First-principles data

Crystal; Symmetry; Case; Method; Remark; Calculated band-gap energy [eV]
Sr2Fe2OSe2F2; #139; (100) facet, film thickness 8.0 Å; DFT-HSE06; doubtful: the run may have ended in a false, metastable or unconverged electronic or spin state; 0.00